Computed values

Crystal  Space group  Case  Functional  Remark  Result
NiAg2CuSn4  C2/m  -  PBEsol  -  lowest Γ-point phonon frequency excluding acoustic modes (imaginary reported as negative) 55.93 1/cm
SiH3F2NOS  P-1  at 0.5 GPa  HSE06+D3  -  average volume per atom 13.2 A^3/atom
alpha-NbO2  -  under biaxial strain of -1% in the (001) plane  HSE06  -  strain along the (001) plane normal 0.929 %
SrSn2  C2/m  -  OFR2  -  E_f -0.57 eV per atom
ScSbSe3  -  2D sheet, both in-plane lattice constants changed by +0.8%  r2SCAN  without LO-TO splitting  highest Γ-point phonon frequency 274 1/cm
InGaAsSb  P4/mmm  -  LDA  -  average volume per atom 22.4 A^3/atom
AuZn2  Immm  -  PBEsol  -  transverse wave speed cT in a polycrystalline solid 1.320 km/s; Debye temperature derived from elastic moduli 180.9 K
Li6PO5I  F-43m  -  r2SCAN  -  conduction-band effective mass 0.53 mₑ
C13H10N4Te5  C2  under biaxial strain of +0.75% in the (010) plane  HSE06+D3  -  calculated bandgap energy 1.97 eV
RuGaH6  R-3  -  HSE03  -  max. atomic spin moment ms 0.968 μB
TaSi6CGe6  Cm  -  PBEsol  -  average volume per atom 19.6 A^3/atom
FeRh2S4  P-1  +2% uniaxial strain along [001]  PET-OMat-S (machine-learned potential)  -  E(ε) − E(0) 2.559 meV/atom; uniaxial tensile stress (negative in compression) 2.439 GPa